Computed values

the reactant complex of the gas-phase ligand exchange YCl3 + Zn(C2H5)2 → Y(C2H5)Cl2 + Zn(C2H5)Cl (singlet) was studied in ωB97M-V//ωB97X-D3(BJ) (remark: not checked against measurements), where its enthalpy at 298 K relative to the separated reactants equals -109.4 kJ/mol.
an intermediate of the gas-phase ligand exchange Ru(EtCp)(dmpd) + AlCl3 → Ru(EtCp)Cl + Al(dmpd)Cl2 (singlet, with both the old and the new bonds; dmpd: 2,4-dimethylpentadienyl) was studied in PW6B95-D3(BJ)//ωB97X-D3(BJ) (remark: not checked against measurements), where its enthalpy at 298 K relative to the separated reactants equals -62.3 kJ/mol.
Within ωB97M-V//ωB97X-D3(BJ), the reactant complex of the gas-phase ligand exchange Rh(EtCp)(chd) + AlCl3 → Rh(chd)Cl + Al(EtCp)Cl2 (singlet; chd: 1,3-cyclohexadiene) (remark: not checked against measurements) is found to have an enthalpy at 298 K relative to the separated reactants of -84.8 kJ/mol.
the post-reaction complex of the gas-phase protolysis ScHCl2 + H2 → ScH2Cl + HCl (singlet spin state) was studied in PBE0-D3(BJ)//ωB97X-D3(BJ) (remark: not checked against measurements), where its enthalpy at 298 K relative to the separated reactants equals 160.7 kJ/mol.
Within PW6B95-D3(BJ)//ωB97X-D3(BJ), the reactant complex of the gas-phase protolysis Ir(acac)(CO)2 + CH3CH(CH3)OH → Ir(CH3CH(CH3)O)(CO)2 + Hacac (singlet; Hacac: acetylacetone (enol), acac: acetylacetonate) (remark: not checked against measurements) is found to have an enthalpy at 298 K relative to the separated reactants of -23.4 kJ/mol.
the reactant complex of the gas-phase abstraction Ru(Me-amd)2(CO)2 + OH → Ru(CH3NC(CH2)NCH3)(Me-amd)(CO)2 + H2O (doublet; Me-amd: N,N'-dimethylacetamidinate) was studied in PBE0-D3(BJ)//ωB97X-D3(BJ) (remark: not checked against measurements), where its enthalpy at 298 K relative to the separated reactants equals -36.0 kJ/mol.
the product-side complex of the gas-phase silylation Zr(N(CH3)2)4 + SiH4 = Zr(N(CH3)2)3(SiH3) + HN(CH3)2 (singlet spin state) was studied in PW6B95-D3(BJ)//ωB97X-D3(BJ) (remark: not checked against measurements), where its enthalpy at 298 K relative to the separated reactants equals 10.5 kJ/mol.
the gas-phase adduct of IrCl3 with SiH2Cl2 preceding the silylation step that forms Ir(SiHCl2)Cl2 and HCl (spin multiplicity 3) was studied in ωB97M-V//ωB97X-D3(BJ) (remark: not checked against measurements; strong spin-orbit coupling is left out), where its enthalpy at 298 K relative to the separated reactants equals -94.3 kJ/mol.